With r2SCAN+rVV10, we obtain for rock salt Al0.83Sc0.17N with compensating vacancies on 2.08% of the cation sites and compensating vacancies on 2.08% of the N sites (stress-free, one quasi-random Al39Sc8N47 cell) a V/N<sub>cation</sub> of 17.68 Å³.

With r2SCAN+rVV10, we obtain for HfO<sub>2</sub>:Mn (Pca2₁, 6.25% cation-site substitution, 3.12% of O sites vacant for charge balance) (stress-free, one quasi-random Hf30Mn2O62 cell) a V/N<sub>cation</sub> of 33.18 Å³, a mean displacement of the anions along the polar axis from the cubic fluorite positions of 0.267 Å and a net spin magnetic moment of the simulation cell, parallel initial spins of 10 μ_B.

Calculations on NaCl-type GaN with 8.33% Zn and 4.17% Ta substitution on the cation sublattice (stress-free, one quasi-random Ga42Zn4Ta2N48 cell) with r2SCAN+rVV10 yield a V/N<sub>cation</sub> of 19.00 Å³.

Calculations on tetragonal (P42/nmc) Hf0.5Zr0.5O2 with Al on 6.25% of the cation sites and compensating vacancies on 1.56% of the O sites (clamped to the polar phase's (111) plane at +3% biaxial strain, in its own lowest orientation, one quasi-random Hf15Zr15Al2O63 cell) with r2SCAN+rVV10 (remark: the tetragonal cell is distorted, and is tetragonal only on average) yield a V/N<sub>cation</sub> of 33.86 Å³ and an average biaxial film stress σ<sub>f</sub> (compressive negative) of 3.3 GPa.

Calculations on polar orthorhombic (space group No. 29) ZrO<sub>2</sub> co-substituted with Y (6.25% of cation sites) and Ga (6.25% of cation sites) plus compensating O-site vacancies (3.12% of O sites) (stress-free, one quasi-random Zr28Y2Ga2O62 cell) with r2SCAN+rVV10 yield a V/N<sub>cation</sub> of 34.00 Å³ and a mean displacement of the anions along the polar axis from the cubic fluorite positions of 0.225 Å.

With r2SCAN+rVV10, we obtain for ZrO<sub>2</sub>:Ba (Pca2₁, 3.12% cation-site substitution, 1.56% of O sites vacant for charge balance) ((001) film at +1% biaxial strain, one quasi-random Zr31BaO63 cell) a V/N<sub>cation</sub> of 34.70 Å³, a mean displacement of the anions along the polar axis from the cubic fluorite positions of 0.278 Å and an average biaxial film stress σ<sub>f</sub> (compressive negative) of 4.0 GPa.

Calculations on wurtzite Al<sub>0.67</sub>Sc<sub>0.33</sub>N doped with 16.7% Ga on the cation sites ((0001) film at +3% biaxial strain, one quasi-random Al24Sc16Ga8N48 cell, lowest unconstrained path found for polarization reversal in 48 formula units) with r2SCAN+rVV10 yield a volume per cation site at the transition state of 23.55 Å³, a ratio of lattice constants c/a at the transition state of 1.424 and a theoretical band gap (at the transition state) of 2.55 eV.

Calculations on zb-Al<sub>0.67</sub>Sc<sub>0.33</sub>N:Ga with Ga on 25% of cation sites (stress-free, one quasi-random Al20Sc16Ga12N48 cell) with r2SCAN+rVV10 yield a V/N<sub>cation</sub> of 23.73 Å³.